Calculated properties

According to optB88-vdW//rev-vdW-DF2, the reaction Ru(Me-amd)* + H* → Ru* + HMe-amd* on Ru(10-11) (HMe-amd: N,N'-dimethylacetamidine, Me-amd: N,N'-dimethylacetamidinate) (remark: the same calculation in rev-vdW-DF2 missed its lab check; the saddle is only one stage's, and another may be higher; DFT didn't follow the whole path) has an energy barrier measured from the isolated adsorbed reactants of 1.62 eV.

At the optB88-vdW//rev-vdW-DF2 level, *Ir(CH2CHCH2)(CO)3 + *O → *Ir(CO)3 + *CH2CH(CH2)O on Ir(211) (remark: the same calculation in rev-vdW-DF2 missed its lab check; the barrier may be far too high, as the path may not begin at the reactant's lowest pose; only an estimate, as no saddle converged; further bonds break past the saddle) shows an energy barrier measured from the isolated adsorbed reactants of 1.36 eV.

According to r²SCAN+rVV10//rev-vdW-DF2, *CCHCHCHCCHCH2CO + *O → *CCHCHCHCCCH2CO + *OH on Rh(211) (remark: the same calculation in rev-vdW-DF2 missed its lab check; the slab's lower magnetic state isn't used) has an energy barrier measured from the isolated adsorbed reactants of 1.63 eV.

At the rev-vdW-DF2 level, the reaction Ni(tmeda)(C2H5)Cl* + H* → Ni(tmeda)Cl* + C2H6* on Al/Ni-terminated NiAl(110) (tmeda: tetramethylethylenediamine) (remark: this method missed its lab check; further bonds break past the saddle) shows an energy barrier measured from the isolated adsorbed reactants of 0.83 eV.